DFT results

[LC-ωPBE-D3(BJ)/SMD//B3LYP-D4] Ti-O bond breaking by HF2⁻(aq) in TiO2 modeled as a Ti(OH)3-OTi(OH)3 cluster, no extra explicit H2O, [etchant] = 1 M, pathway where the new group coordinates to the metal first (remark: this method missed its lab check; the metal has fewer neighbors than in many solids, so may react far more easily than its film; the metal may hold too few waters; with so few waters the barrier may be far off; ωB97M-V's barriers on metals are below measured ones; forms with a further bridge, which can be much lower, were left out): overall free-energy barrier ΔG‡ (25 °C, largest climb from the reactants or any earlier minimum) = 43.7 kJ mol⁻¹, log₁₀(k_TST/s⁻¹) per bond (25 °C, [etchant] = 1 M) = 5.1
[r2SCAN meta-GGA] ZB indium monophosphide, N_P–V_P center, charge -1, C1 symmetry, local vibrational mode: the highest of 3: fraction of the mode's kinetic energy localized on the defect's N atom = 0.95, mode kinetic energy fraction on In at 2.23 Å from the defect's N = 0.02, angle of the mode eigenvector to a ⟨111⟩ axis at the defect's nitrogen atom = 17 deg